First-principles data

(101)-oriented alpha-cristobalite SiO2 with 4.9 Q3 Si-OH surface sites per nm², band of the torsion of OH bonded to Si (one mode per cell) at the reacting site after the step O-HfCl3* + N2H4 → O-HfCl2(NHNH2)* + HCl (earlier: HfCl4 binds at O-H and loses Cl as HCl), 1.6 nm² surface cell
functional: rev-vdW-DF2
remark: not checked against measurements; the product may have lower forms
IR intensity per cell with the field normal to the surface: 3.0 km/mol

MoI2* + H* → MoI* + HI* on the Mo/N-terminated β-Mo2N(001) surface
functional: harmonic transition-state theory on r2SCAN+rVV10//rev-vdW-DF2
remark: the same calculation in rev-vdW-DF2 missed its lab check on barriers; the program warned about an electronic state; probably too high; only an estimate, as no saddle converged
log10 of the forward reaction rate per site in s⁻¹ at unit coverages and 200 °C: -12.6
log10 of the forward reaction rate per site in s⁻¹ at unit coverages and 300 °C: -7.9
log10 of the forward reaction rate per site in s⁻¹ at unit coverages and 400 °C: -4.6

diamond (C)
functional: PBEsol (partly with r2SCAN force constants) + Boltzmann transport (3- and 4-phonon scattering)
remark: only informally compared with measurements
κ_ph at 300 K for monoisotopic material: 3160 W/m·K

amorphous phase of In-Ga-Zn-O with 5:1:6 cation stoichiometry, In atom (bonded to 5 O; 3.25 Å from the defect) at an O vacancy holding one H (charge +1; as H on metal; the missing O was bonded to 2 In and 2 Zn; nearest metals Zn at 1.9 Å, In at 2.0 Å, In at 2.2 Å, Zn at 2.4 Å and Zn at 3.0 Å)
functional: r2SCAN
remark: not checked against measurements; a learned potential made the glass; without the cell's charged background, about 0.2 eV higher per unit of positive charge; with the core hole its sign may differ
initial-state In 1s core-level binding energy shift relative to the In average in the defect-free film: 0.53 eV
defect-induced initial-state shift in the In 1s binding energy of the same atom: 0.01 eV